Calculated properties

bare RuAl(110), F atom (bonded to W, and to Al of the surface; F-W 2.05 Å, F-surface Al 1.89 Å; one of 2 alike) of intact adsorbed WF6, coverage 1.00 per nm² by r2SCAN+rVV10 (remark: partly dissociated, with a bond stretched by over 18%; at best metastable, as a reacted form is lower) → z coordinate relative to the highest non-hydrogen atom of the slab without adsorbate 2.0 Å
bare Ru(0001), O atom (in C5H7O2; bonded to C, and to Ru of the surface; O-C 1.25 Å, O-surface Ru 2.13 Å) of the adsorbed product of the step Cu(acac)2 → Cu(acac)* + acac*, coverage 0.99 per nm² by r2SCAN+rVV10 (remark: the product may have lower forms) → z coordinate relative to the highest non-hydrogen atom of the slab without adsorbate 2.1 Å
bare alpha-Al2O3 (0001), F atom (bonded to Cl; F-Cl 1.59 Å) of intact adsorbed ClF3, adsorption density 0.73 nm⁻² by r2SCAN+rVV10 (remark: at best metastable, as a reacted form is lower) → z coordinate relative to the highest non-hydrogen atom of the slab without adsorbate 2.4 Å
bare, unpassivated (110) NiAl, F atom (bonded to W, and to Al of the surface; F-W 2.07 Å, F-surface Al 1.86 Å; one of 2 alike) of intact adsorbed WF6, adsorption density 1.08 nm⁻² by r2SCAN+rVV10 (remark: partly dissociated, with a bond stretched by over 18%; may be in another magnetic state; at best metastable, as a reacted form is lower) → z coordinate relative to the highest non-hydrogen atom of the slab without adsorbate 2.0 Å
O-covered Ir(111) (0.25 ML, fcc sites, 2×2), F atom (in C4F5; bonded to C; F-C 1.30 Å) of reacted hexafluorobutadiene (split into F (on Ir) and C4F5 (on Ir and O)), adsorption density 0.98 nm⁻² by r2SCAN+rVV10 (remark: other products may be lower) → z coordinate relative to the highest non-hydrogen atom of the slab without adsorbate 2.7 Å
amorphous SiO2 with 4.1 OH groups/nm², N atom (in C11H24N3Zr; bonded to 2 C and Zr; N-C 1.44 Å, N-Zr 2.08 Å) of reacted ZrCp(NMe2)3 (turned into C11H24N3Zr (with H from the slab, on O)), adsorption density 0.69 nm⁻² by r2SCAN+rVV10 (remark: one small patch, and a learned potential made the glass; the surface is metastable, as it has a lower form; other products may be lower) → z coordinate relative to the highest non-hydrogen atom of the slab without adsorbate 2.1 Å
clean (-111) face of HfO2 in the monoclinic phase, F atom (bonded to Mo; F-Mo 1.82 Å; one of 2 alike) of intact adsorbed MoF6, adsorption density 0.76 nm⁻² by r2SCAN+rVV10 (remark: at best metastable, as a reacted form is lower) → z coordinate relative to the highest non-hydrogen atom of the slab without adsorbate 1.9 Å
bare NiSi (010) substrate (Pnma axes, b < a, c), O atom (bonded to C, and to Si of the surface; O-C 1.36 Å, O-surface Si 1.71 Å) of intact adsorbed Mo(CO)6, adsorption density 0.89 nm⁻² by r2SCAN+rVV10 (remark: the thin slab distorts; the surface is metastable, as it has a lower form; at best metastable, as a reacted form is lower; a bond of the surface opens) → z coordinate relative to the highest non-hydrogen atom of the slab without adsorbate 1.5 Å
bare, unpassivated (100) MgO, N atom (bonded to 2 C and Ti, and to Mg of the surface; N-C 1.46 Å, N-Ti 1.96 Å, N-surface Mg 2.36 Å) of intact adsorbed Ti(NMe2)4, adsorption density 0.71 nm⁻² by r2SCAN+rVV10 → z coordinate relative to the highest non-hydrogen atom of the slab without adsorbate 2.4 Å
uncovered (0001) face of cobalt, Xe atom (no bond to the surface) of reacted XeF2 (split into Xe (with no bond to the surface) and 2 × F (on Co)), adsorption density 1.19 nm⁻² by r2SCAN+rVV10 (remark: other products may be lower) → z coordinate relative to the highest non-hydrogen atom of the slab without adsorbate 3.3 Å
uncovered (110) face of molybdenum, F atom (bonded to C; F-C 1.34 Å; one of 3 alike) of intact adsorbed hexafluoroacetylacetone (enol), adsorption density 0.89 nm⁻² by r2SCAN+rVV10 → z coordinate relative to the highest non-hydrogen atom of the slab without adsorbate 3.5 Å